{"compound": "WCrO6", "system": "sheet, on the lattice of WMoO6", "method": "HSE", "remark": "doubtful", "ionization energy [eV]": 10.11}
{"compound": "Sc3RuC4", "space_group": "Immm, No. 71", "method": "optB86b-vdW", "density of states within about 0.2 eV of the Fermi level [states/eV per atom]": 0.352}